First-principles data

[r2SCAN+rVV10] PbMg8Zn3Te12 in P1: K0 = 39 GPa
[r²SCAN] LiMg15 in P-6m2: K0 = 38 GPa
[r²SCAN] Lu2Te3 in Fddd: K0 = 36 GPa
[r²SCAN] Sr4ZnSi3 in Amm2: K0 = 40 GPa
[r²SCAN] LuZr2N3 in Immm: K0 = 239 GPa
[r²SCAN] Ti6BAs2 in P-62m: K0 = 156 GPa
[r²SCAN] Er3CuAu2Al3 in P-62m: K0 = 102 GPa
[r2SCAN+rVV10] Sr2Cd2Bi3 in C2/m: K0 = 36 GPa
[r2SCAN+rVV10] CaZr4Se8 in R-3m: K0 = 43 GPa
[r²SCAN] MnPt5Sn in P4/mmm: K0 = 193 GPa
[r2SCAN+rVV10] Hf2TiO6 in Pbcn: K0 = 135 GPa
[r2SCAN+rVV10] Al2(CN2)3 in R-3c: K0 = 114 GPa